{"compound": "amorphous InGaZnO4 generated with a cooling rate of 3 K/ps", "system": "O atom (bonded to 2 In and 1 Ga at 1.91 to 2.18 Å), no defects, quench #7", "method": "r2SCAN with semicore states", "remark": "such values missed their lab check; a learned potential made the glass; the sign means little, as η is near 1", "quadrupole coupling C_Q of ¹⁷O [MHz]": -3.91}
{"compound": "Cu2O(100) with 5.6 bridging OH per 100 Å² (model for the native oxide on copper)", "system": "reaction MoOCl4 → MoOCl3* + Cl*, 1.43 nm² periodic slab model", "method": "rev-vdW-DF2//r2SCAN+rVV10", "remark": "not checked against measurements", "reaction energy (from the separated reactants to the adsorbed products) [eV]": -1.55}
{"compound": "amorphous mixed oxide of indium, gallium and zinc in the atomic proportions 3:1:2", "system": "Zn atom (bonded to 4 O; 3.41 Å from the defect) at an O vacancy (charge +2; the missing O was bonded to 2 In and 1 Ga; nearest metals In at 2.2 Å, In at 2.5 Å, Ga at 3.0 Å, Ga at 3.1 Å and In at 3.3 Å)", "method": "r²SCAN", "remark": "such values missed their lab check; a learned potential made the glass; includes a lasting rearrangement of the glass", "quadrupole coupling C_Q of ⁶⁷Zn [MHz]": 17.5, "field-gradient asymmetry η": 0.56}
{"compound": "pristine Ir(111)", "system": "(dimethylamino)trimethylsilane adsorbed, 1.02 nm² periodic slab model", "method": "r2SCAN+rVV10", "shortest distance from the molecule's N to the surface's Ir [Å]": 2.31, "elongation of the molecule's most stretched Si-N bond on adsorption [%]": 6, "net Bader charge of the adsorbed molecule [e]": 0.18}
{"compound": "lone Mo adatom on the Ga-alloyed W(110) surface, with Ga in 25% of top-layer sites", "method": "r2SCAN+rVV10", "remark": "not checked against measurements; the added element's arrangement is assumed", "hopping diffusion barrier in the easiest direction [eV]": 1.457}
{"compound": "diamond cubic Si", "space_group": "Fd-3m", "system": "substitutional S impurity neighboring C in an interstitial position (S_Si–C_i), charge +1, spin 1/2, about Cs symmetry, nucleus: Si with 4 Si at 2.34 to 2.36 Å, 3.37 Å from the atom with the most spin, mean of 2 alike", "method": "HSE", "remark": "the isotropic part lacks core polarization", "isotropic ²⁹Si hyperfine coupling a [MHz]": -22.0, "axial ²⁹Si hyperfine coupling b (A∥ = a + 2b) [MHz]": -5.46}
{"compound": "amorphous HfO2 with 6.7 OH per nm²", "system": "reaction O-H* + Hf(NEtMe)4 → O-Hf(NEtMe)3* + HNEtMe (Hf(NEtMe)4 = tetrakis(ethylmethylamido)hafnium) at a full inhibitor layer of bis(dimethylamino)dimethylsilane (bound by SiMe2(NMe2)2 + H* → SiC4H12N* + C2H7N; 1.7 per nm²), 1.19 nm² cell, gas at 10 Pa", "method": "transition-state theory on optB88-vdW//r2SCAN+rVV10", "remark": "not checked against measurements; a surface atom is drawn up, over an unknown barrier; an unconfirmed saddle; one patch of a glass that a learned potential made; with estimated vibrations", "log10 of the net rate per site in s⁻¹, ignoring competing reactions (150 °C)": -10.9, "log10 of the net rate per site in s⁻¹, ignoring competing reactions (250 °C)": -9.9, "log10 of the net rate per site in s⁻¹, ignoring competing reactions (350 °C)": -9.2}
{"compound": "polar orthorhombic Hf0.5Zr0.5O2 (space group Pca2_1) with 12.5% of the cations replaced by Ga and 12.5% by Nb", "system": "fully relaxed, one Hf12Zr12Ga4Nb4O64 SQS, uniform switching through the tetragonal P4_2/nmc structure", "method": "HSE06 on r2SCAN+rVV10 geometries", "remark": "the tetragonal structure is distorted", "computed band gap (at the transition state) [eV]": 4.63}
{"compound": "β-Ga2O3", "space_group": "C2/m", "system": "N on the O site neighboring a vacancy on the Ga sublattice (NO–VGa), charge +3, at a 4-fold site of Ga and a 3-fold site of O, C1 but nearly Cs symmetry, local vibrational mode: the 2nd highest of 3", "method": "HSE06 at r2SCAN's lattice", "remark": "its lab check passed, but had no case like this; the defect's name may not fit its relaxed structure", "harmonic wavenumber [cm-1]": 1123}
{"compound": "molecular O2 trapped interstitially in an amorphous In/Ga/Zn oxide, In:Ga:Zn = 1:4:1", "system": "site beside a cavity, triplet O2 when q = 0, no metal–O bond at either end", "method": "HISS", "remark": "a learned potential made the glass; not checked against measurements, and a related check on crystals missed; one site in one model", "transition level below conduction band (0/-2) [eV]": 1.13, "transition level below conduction band (0/-1) [eV]": 1.41, "transition level below conduction band (-1/-2) [eV]": 0.86}
{"compound": "single Pt adatom on 4H-SiC(0001), with one H on each top Si atom", "system": "adsorbate–surface reactions permitted", "method": "rev-vdW-DF2", "remark": "the same calculation in r2SCAN+rVV10 missed its lab check; it reacts with the surface, and a lower structure may well be missing; the program warned about an electronic state", "binding energy against the free atom (positive if bound) [eV]": 4.20}
{"compound": "short-circuited WSi2/o-Hf0.5Zr0.5O2/WSi2 heterostructure (polar Pca2_1 phase, Si-terminated electrodes, all layers (001)-oriented)", "system": "8 cation planes thick, ordered alloy, tetragonal WSi2 strained to fit the film, abrupt single-domain model, polarization counted from cubic fluorite, polarized from bottom to top, with one O moved from the film's outermost layer into the electrode at the top interface, one per 53 Å², neutral cell, planes counted from the interface that the polarization points away from", "method": "r2SCAN+rVV10", "remark": "not checked against measurements", "mean cation Bader charge in cation plane 1 [e]": 2.54, "mean cation Bader charge in cation plane 2 [e]": 2.67, "mean cation Bader charge in cation plane 3 [e]": 2.67, "mean cation Bader charge in cation plane 4 [e]": 2.67, "mean cation Bader charge in cation plane 5 [e]": 2.67, "mean cation Bader charge in cation plane 6 [e]": 2.67}
{"compound": "Si2 Ti1", "space_group": "Fddd", "system": "N in an interstitial position (N_i), a < b < c", "method": "GGA-PBEsol", "remark": "not checked against measurements", "formation energy relative to that of N's most stable site (extreme Ti-rich limit, where a native defect costs no energy) [eV]": 0.00, "formation energy relative to that of N's most stable site (extreme Si-rich limit, where a native defect costs no energy) [eV]": 0.00, "formation energy relative to that of N's most stable site (chemical potentials midway between their two extremes) [eV]": 0.00}
{"compound": "ZnO in the flat-layer P6_3/mmc-type hexagonal structure (planarity imposed), 4.17% of cation sites occupied by Sr", "system": "fully relaxed, single Zn46Sr2O48 SQS", "method": "r2SCAN+rVV10", "mean Bader charge of Zn [e]": 1.30, "mean Bader charge of Sr [e]": 1.52, "mean Bader charge of O [e]": -1.31}
{"compound": "palladium–tungsten neutral-atom pair in isolation", "system": "lowest electronic state found, relative to the separated-atom limit", "method": "scalar-relativistic PBE0", "remark": "not checked against measurements; lacks spin-orbit coupling, which matters here", "interaction energy (1.1 Å apart) [eV]": 144.4, "interaction energy (1.2 Å apart) [eV]": 88.64, "interaction energy (1.3 Å apart) [eV]": 54.33, "interaction energy (1.4 Å apart) [eV]": 32.88, "interaction energy (1.5 Å apart) [eV]": 19.61, "interaction energy (1.6 Å apart) [eV]": 11.44}
{"compound": "ferroelectric LiNbO3", "space_group": "R3c", "system": "Cu in an interstitial position (Cu_i)", "method": "HSE", "remark": "a lower state may be missing; the guest may have taken a host atom's site; a further charge may be stable; this method missed its lab check", "lowest stable charge [e]": 0.00}
{"compound": "C", "space_group": "Fd-3m", "system": "in shear on (111) along [-1-12], other stresses relaxed", "method": "RPBE", "true shear stress (at 21% shear strain) [GPa]": 106.1, "true shear stress (at 24.5% shear strain) [GPa]": 119.9, "true shear stress (at 26.2% shear strain) [GPa]": 125.0, "true shear stress (at 27.1% shear strain) [GPa]": 125.6, "true shear stress (at 27.6% shear strain) [GPa]": 125.8}
{"compound": "amorphous Al2O3 with 7.2 OH per 100 Å² of surface", "system": "reaction SiMe2(tBu)(NMe2) → SiMe2(tBu)* + NMe2* (SiMe2(tBu)(NMe2) = (tert-butyl)(dimethylamino)dimethylsilane), 1.11 nm² periodic slab model", "method": "r2SCAN+rVV10", "remark": "one patch of a glass that a learned potential made; other bonds change too; the slab has a lower form", "Si-O distance at the transition state (a bond that the reaction forms) [Å]": 2.01, "N-Al distance at the transition state (a bond that the reaction forms) [Å]": 1.98, "Si-N distance at the transition state (a bond that the reaction breaks) [Å]": 2.52, "lower bound on the transition state's imaginary frequency [cm-1]": 125}
{"compound": "selenium–cadmium neutral-atom pair in isolation", "system": "energies in the center-of-mass system, collision at zero impact parameter, lowest state found", "method": "scalar-relativistic PBE0", "remark": "not checked against measurements", "distance of closest approach (at 1000 eV) [Å]": 0.653, "distance of closest approach (at 3000 eV) [Å]": 0.4656}
{"compound": "β-Si3N4(0001) surface with 6.0 NH2 groups and 6.0 NH groups per nm²", "system": "etch step (*N)2(*NH)SiH + HF(g) + H2O(g) → (*N)2(*NH)SiF + H2(g) + H2O(g) (HF replacing H, with H2O as the proton's relay), lateral cell size: 1.50 nm²", "method": "HSE06-D3(BJ)//r2SCAN+rVV10 with a CCSD(T) cluster correction", "remark": "r2SCAN+rVV10 missed its lab check on barriers; a higher saddle may lie on the way", "activation barrier (from the adsorbed state) [eV]": 2.32, "transition-state energy (relative to the separated reactants) [eV]": 1.16, "reverse barrier (from the adsorbed products) [eV]": 3.15}
{"compound": "loss of one H atom from adsorbed CH2C(C)C(CH2)CH2 to the Ru(10-15) surface, leaving CH2C(C)C(CH)CH2* and H*", "method": "rev-vdW-DF2", "C-H distance in the transition state (breaking bond) [Å]": 1.58, "magnitude of the transition state's imaginary frequency (rigid slab) [cm-1]": 839, "net Bader charge on the adsorbate in the transition state [e]": -1.25, "zero-point correction to the forward barrier [eV]": -0.20}
{"compound": "vacancy-compensated Dy-doped Pca2₁ Hf0.5Zr0.5O2, Dy on 18.8% of cation sites and vacancies on 4.69% of O sites", "system": "mechanically free, single Hf13Zr13Dy6O61 SQS, monodomain, long axis as 1, polarization as 3, sign of P taken from the fluorite reference", "method": "GGA-PBEsol", "remark": "not checked against measurements; the polar phase is strongly distorted; a more distorted form of the stress-free polar phase is lower; functionals disagree widely", "piezoelectric constant e33 [C/m²]": -0.31}
{"compound": "CH3C(CH3)(O)NC(CH3)N adsorbed on Cu(111)", "method": "r2SCAN+rVV10//rev-vdW-DF2", "remark": "the same calculation in rev-vdW-DF2 missed its lab check", "formation energy (against CH4(g), NH3(g), H2O(g) and H2(g)) [eV]": 5.84}
{"compound": "amorphous TiO2 with 4.1 OH per 100 Å² of surface", "system": "reaction Ru(tmm)(CO)3 → Ru(tmm)(CO)2* + CO (Ru(tmm)(CO)3 = tricarbonyl(trimethylenemethane)ruthenium) at a full inhibitor layer of aniline (bound by aniline + OH* → C6H6N* + H2O; 2.7 per nm²), less one molecule per cell,, 1.46 nm² periodic slab model", "method": "rev-vdW-DF2//r2SCAN+rVV10", "remark": "not checked against measurements; one patch of a glass that a learned potential made", "reaction energy (from the separated reactants to the adsorbed products) [eV]": 0.25, "reaction energy (from the separated reactants to the separated products) [eV]": 0.57}